Computed values

When orthorhombic tricopper silicide [Pmm2, no. 25] is calculated with HISS, the average volume per atom is 12.0 A^3/atom.

We ran HSE06 on orthorhombic ordered In0.75Al0.25As [Amm2, no. 38] and found that its computed Eg^dir is 0.879 eV.

When tetragonal AgLa5 [P4/mmm, no. 123] (under biaxial strain of +3% in the (110) plane) is calculated with PET-OMat-S (machine-learned potential), the average volume per atom is 35.0 A^3/atom.

Experiment gives unstrained BeO (wurtzite, P63mc) a band gap of 10.63 eV (77 K, direct). We ran r2SCAN on beta-beryllium monoxide (under biaxial strain of +1.2% in the (001) plane) and found that its computed Eg^dir is 7.902 eV.

We ran MN12-L on tetragonal CuNb2Sb3 [P-4m2, no. 115] and found that its density of electronic states g(E) within roughly 0.2 eV on either side of the Fermi level is 0.558 states/eV per atom.

We ran HSE06 on monoclinic GeSiSnSr2 [Pm, no. 6] and found that its computed band gap is 0.00 eV.

We ran HSE06 on trigonal CsInO8W2 [P-3m1, no. 164] (under biaxial strain of -3% in the (10-10) plane) and found that its computed band gap is 6.24 eV.

When Nd2AuZnSi2 [P-6m2] is calculated with HSE03 (remark: doubtful: the cell isn't fully relaxed), the computed band gap is 0.00 eV.

When tetragonal PdPtZnZr [I-4m2, no. 119] is calculated with HSE06, the density of electronic states g(E) within roughly 0.2 eV on either side of the Fermi level is 0.195 states/eV per atom and the Fermi velocity averaged over the Fermi surface is 3.256 10⁵ m/s.

We ran PBEsol on monoclinic Ba4F2O3 [C2/m, no. 12] and found that its shear modulus (VRH average) is 19.67 GPa, its VRH Young's modulus is 52.53 GPa, its ν_VRH is 0.335, its aggregate compressional wave velocity VP is 3.928 km s⁻¹ and its aggregate shear-wave velocity VS is 1.955 km s⁻¹.

When monoclinic AgAu2C6LiNa2 [C2, no. 5] is calculated with HSE06, the aggregate compressional wave velocity VP is 3.722 km s⁻¹, the aggregate shear-wave velocity VS is 1.993 km s⁻¹ and the θD from the mean sound velocity is 243.2 K.

When cubic ordered Sr0.25Ca0.75O [Pm-3m, no. 221] (under biaxial strain of +3% in the (001) plane) is calculated with r²SCAN+D3(BJ)-ATM (remark: without LO-TO splitting), the ω_max(Γ) is 432 cm-1.